First-principles data

cubic LAO by PBEsol -> energy difference ΔE with respect to the Imma phase 5.41 meV/atom
YAlSe3 (space group P63/mmc) by PBEsol -> energy difference ΔE with respect to the Imma phase -28.49 meV/atom
VS2 (space group P-3m1) by r2SCAN (remark: doubtful: it includes the strain energy of another functional's geometry) -> energy difference ΔE with respect to the Imma phase -191.6 meV/atom
intermetallic CoFe (space group Imma, orthorhombic), initial space group C2/m by PET-OMat-S (machine-learned potential) -> energy difference ΔE with respect to the Imma phase 0.00 meV/atom
LaTiNO2 (space group Pmma, orthorhombic) by CHGNet 0.3.0 (machine-learned potential) -> energy difference ΔE with respect to the Imma phase 7.59 meV/atom
spinel cadmium stannate by PBE -> energy difference ΔE with respect to the Imma phase 96.88 meV/atom
rutile magnesium fluoride (space group P4_2/mnm, tetragonal) by PBE -> energy difference ΔE with respect to the Imma phase -95.73 meV/atom
cubic SZO by LDA (remark: doubtful: it includes the strain energy of another functional's geometry) -> energy difference ΔE with respect to the Imma phase 63.90 meV/atom
barium stannate (space group Imma, orthorhombic), relaxed from Pnma by SevenNet-l3i5 (machine-learned potential) -> energy difference ΔE with respect to the Imma phase 0.00 meV/atom
cubic SrRuO3 (space group Pm-3m) by SevenNet-l3i5 (machine-learned potential) -> energy difference ΔE with respect to the Imma phase 30.58 meV/atom
fluorite-type SiO2 (space group Fm-3m) by rSCAN (remark: doubtful: it includes the strain energy of another functional's geometry) -> energy difference ΔE with respect to the Imma phase 1320 meV/atom
ilmenite cadmium titanate (space group R-3, rhombohedral) by LDA (remark: doubtful: it includes the strain energy of another functional's geometry) -> energy difference ΔE with respect to the Imma phase -36.02 meV/atom